## Ti2TaAl9 (Fmmm), neutral H interstitial, 36-atom cell
GGA-PBEsol results
density of states within about 0.4 eV of the Fermi level: 0.319 states/eV per atom

## Zr5Si3 (P-31m), Ge substituting for Si, 1 in 18
GGA-PBEsol results
density of states within about 0.4 eV of the Fermi level: 0.516 states/eV per atom

## MgY2Al intermetallic (No. 123), neutral Y_Al center, calculated in a cell of 32 atoms
r²SCAN results
density of states within about 0.4 eV of the Fermi level: 0.804 states/eV per atom

## SrAu3Si2 (strontium gold silicide) (No. 2), Sn_Si center (6-fold site), 1 of 8 replaced
HISS results
density of states within about 0.4 eV of the Fermi level: 0.292 states/eV per atom

## Ir2Si (iridium silicide) (No. 62), Ru_Ir center (site 1 of 2), 1 of 16 replaced
r²SCAN results
density of states within about 0.4 eV of the Fermi level: 0.430 states/eV per atom

## W2Pt4Ni3 intermetallic (No. 12)
HSE06 results
density of states within about 0.4 eV of the Fermi level: 0.339 states/eV per atom

## B20 PtAl (P213), Ag substituting for Pt, 1 in 16
OFR2 results
density of states within about 0.4 eV of the Fermi level: 0.130 states/eV per atom

## Sc6SnSe5 (scandium tin selenide) (No. 12)
HSE06 results
density of states within about 0.4 eV of the Fermi level: 0.442 states/eV per atom

## BaYbLuNiO5 (No. 44)
GGA-PBEsol results
remark: 4f moments left out
density of states within about 0.4 eV of the Fermi level: 0.245 states/eV per atom
spin polarisation near the Fermi level: -56.11 %
largest spin moment on one atom: 0.882 μB

## La4PtSeS2 (No. 10), I_Se center, 1 of 4 replaced
mBEEF results
density of states within about 0.4 eV of the Fermi level: 0.690 states/eV per atom

## Sr2PtNi3Ge4 (strontium platinum nickel germanide) (No. 21), Cu_Ni center (4-fold site), 1 of 9 replaced
GGA-PBEsol results
density of states within about 0.4 eV of the Fermi level: 0.540 states/eV per atom

## ErCoIn5 intermetallic (No. 123), Cu_Co center, 1 of 4 replaced
GGA-PBEsol results
remark: doubtful
density of states within about 0.4 eV of the Fermi level: 1.125 states/eV per atom
spin polarisation near the Fermi level: 4.54 %
net spin moment of the cell: 0.201 μB
largest spin moment on one atom: 2.445 μB

## YbSi3 (I4/mmm)
SG4 results
density of states within about 0.4 eV of the Fermi level: 0.336 states/eV per atom

## Ta3Nb4C2N5 (No. 156), Si_C center (site 1 of 2), 16.7% Si substitution
r²SCAN results
density of states within about 0.4 eV of the Fermi level: 0.396 states/eV per atom

## Ti2VMoC4 (titanium vanadium molybdenum carbide) (No. 160), Al_Ti center (site 1 of 2), 1 of 8 replaced
r²SCAN+SOC results
remark: doubtful: the cells may differ in a second way, such as a distortion that only some of them made, so their differences needn't come from the stated change
density of states within about 0.4 eV of the Fermi level: 0.323 states/eV per atom

## LaY2Ga6 intermetallic (No. 162), Al_Ga center, 1 of 18 replaced
HSE06 results
density of states within about 0.4 eV of the Fermi level: 0.353 states/eV per atom